{"formula": "La6P3SeS2", "sg": "C2/m, No. 12", "case": "(100) surface plane, La2PS termination above La2PSe", "xc": "r2SCAN+rVV10", "surface energy σ [J/m²]": 0.86}
{"formula": "ordered InAs0.25P0.75", "sg": "Amm2, No. 38", "case": "missing In atom (v(In)), Wyckoff site 2a, x = 0, y = 0, z = 0", "xc": "r2SCAN+rVV10 with HSE06 band edges", "remark": "further charges may be stable", "(+/3-) thermodynamic transition level above the valence band edge [eV]": 0.87, "(+/3-) thermodynamic transition level below the conduction band edge [eV]": 0.23}
{"formula": "Hg2GeSiAs4", "sg": "I-4, No. 82", "case": "Al at the Si position (Al(Si))", "xc": "HSE", "(0/-) thermodynamic transition level above the valence band edge [eV]": 0.04, "(0/-) thermodynamic transition level below the conduction band edge [eV]": 0.05}
{"formula": "orthorhombic Si2N2O", "case": "Na(i) diffusion, charge state +1", "xc": "r²SCAN", "remark": "this method missed its lab check", "Em along [0 0 1] [eV]": 0.52}
{"formula": "Ge1.111Si1.889N4", "sg": "P63/m, No. 176", "case": "substitutionally disordered alloy", "xc": "HSE", "theoretical band gap [eV]": 5.16}
{"formula": "Zn3In2Se6", "sg": "R3, No. 146", "case": "Co at the Zn position (Co(Zn))", "xc": "r2SCAN+rVV10 with HSE06 band edges", "no. of unpaired electrons for defect charge +1": 4, "no. of unpaired electrons for defect charge 0": 3}
{"formula": "α-MnMoO4", "case": "(110) surface plane, O termination above O and Mn2O4, from the bulk band edges", "xc": "r2SCAN+U", "electron affinity (EA) [eV]": 3.18}
{"formula": "Mg2GeO4", "sg": "Imma, No. 74", "case": "Al at the Mg position (Al(Mg)), 4c site (0.25, 0.25, 0.25), most favorable growth conditions for this defect", "xc": "r2SCAN with HSE06 band edges", "remark": "further charges may be stable", "E_form (EF at midgap) [eV]": -1.01}
{"formula": "diamond-cubic Ge", "case": "pair made of a substitutional N impurity and a substitutional N impurity (N(Ge)–N(Ge))", "xc": "HSE", "remark": "shallow levels aren't counted", "only stable charge state [e]": 0}
{"formula": "SnTe", "sg": "Pnma, No. 62", "case": "N at the Te position (N(Te))", "xc": "HSE", "(0/-) thermodynamic transition level above the valence band edge [eV]": 0.00, "(0/-) thermodynamic transition level below the conduction band edge [eV]": 0.47}
{"formula": "CaAlSiN3", "sg": "P21", "case": "(100) surface, ending in AlN over Ca, from the bulk band edges", "xc": "HSE", "electron affinity (EA) [eV]": -0.39}
{"formula": "YMn6Ge6", "sg": "P6/mmm", "case": "neutral Ge vacancy, site 2d at 1/3 2/3 0.5, Ge-rich", "xc": "r²SCAN", "formation energy before relaxation [eV]": 2.40, "ΔM_tot [Bohr magnetons]": 2.7}
{"formula": "57R-SiC", "case": "(01-12) surface plane, SiC (out of Si3C3) termination above SiC (out of Si4C4), a half layer of Si4C4, Si4C4, Si3C3 (out of Si4C4) and Si3C3, from the bulk band edges", "measured": "SiC (4H, P63mc): electron affinity = 3.5 eV (300 K)", "xc": "HSE", "electron affinity (EA) [eV]": 3.76}
{"formula": "wurtzite AlN", "sg": "P63mc, No. 186", "case": "pair made of Li at the Al position and Li at the Al position (Li(Al)–Li(Al))", "xc": "HSE", "remark": "Li_Al–Li_Al(-4) may not be converged; Li_Al–Li_Al can rearrange into a lower defect; shallow levels aren't counted", "min. stable charge state [e]": -4}
{"formula": "Hf2N2S", "sg": "Immm, No. 71", "case": "Nb at the Hf position (Nb(Hf))", "xc": "HSE", "remark": "further charges may be stable", "(+/0) thermodynamic transition level above the valence band edge [eV]": 2.04, "(+/0) thermodynamic transition level below the conduction band edge [eV]": 1.16, "(0/-) thermodynamic transition level above the valence band edge [eV]": 2.42, "(0/-) thermodynamic transition level below the conduction band edge [eV]": 0.78, "(-/3-) thermodynamic transition level above the valence band edge [eV]": 3.16, "(-/3-) thermodynamic transition level below the conduction band edge [eV]": 0.05}
{"formula": "α-ZnAl2S4", "case": "(111) surface plane, a half layer of Al termination above S, from the bulk band edges", "xc": "r²SCAN", "electron affinity (EA) [eV]": 4.60}
{"formula": "Sc2Mo3Ge4", "sg": "Pnma, No. 62", "case": "(001) surface plane, a half layer of Mo termination above 2 Ge, Ge, Mo2Ge, 2 Sc, 2 Sc, Mo2Ge, Ge, 2 Ge, 2 Mo and 2 Ge", "xc": "r²SCAN", "surface energy σ [J/m²]": 1.93}
{"formula": "two-layer pseudowollastonite (CaSiO3)", "sg": "C2/c", "case": "(10-1) surface, ending in O over Ca, from the bulk band edges", "xc": "HSE", "E_vac − E_VBM [eV]": 8.54}
{"formula": "C12H6Li2O4", "sg": "P21/c, No. 14", "case": "Cl at the O position (Cl(O)), site multiplicity 4, Wyckoff letter e, coordinates 0.08 0.04 0.69", "xc": "HSE", "remark": "further charges may be stable", "(+/0) thermodynamic transition level above the valence band edge [eV]": 1.92, "(+/0) thermodynamic transition level below the conduction band edge [eV]": 1.35}
{"formula": "ZnS", "case": "O migration by the interstitial mechanism, zinc-blende, charge -2", "xc": "HSE", "remark": "this method missed its lab check", "three-dimensional diffusion barrier [eV]": 1.74}
{"formula": "AlAs0.969N0.031", "sg": "F-43m", "case": "random alloy", "xc": "r²SCAN", "average first-neighbour Al–As interatomic distance [Å]": 2.46, "average first-neighbour Al–N interatomic distance [Å]": 2.01}
{"formula": "D88 Ti5Si3", "case": "dilute limit of Y doping", "xc": "r²SCAN", "remark": "it replaces Ti; with a chemical potential of -0.71 eV for the replaced atom", "dissolution energy from the elemental solute [eV]": 0.22}
{"formula": "ordered Mg0.75Zn0.25Te", "sg": "P-43m, No. 215", "case": "Te self-interstitial (Te(i))", "xc": "r2SCAN+rVV10 with HSE06 band edges", "(2+/+) thermodynamic transition level above the valence band edge [eV]": 0.06, "(2+/+) thermodynamic transition level below the conduction band edge [eV]": 2.77, "(+/0) thermodynamic transition level above the valence band edge [eV]": 0.37, "(+/0) thermodynamic transition level below the conduction band edge [eV]": 2.46, "(0/2-) thermodynamic transition level above the valence band edge [eV]": 2.20, "(0/2-) thermodynamic transition level below the conduction band edge [eV]": 0.62}
{"formula": "Sr3Ga2O6", "sg": "I4/mmm", "case": "F on O's site, site 8g at 0 0.5 0.08, in the growth that favours it most", "xc": "r2SCAN with HSE06 band edges", "defect formation energy at the valence band maximum (q = +1) [eV]": -1.51, "defect formation energy at the valence band maximum (q = 0) [eV]": 1.31}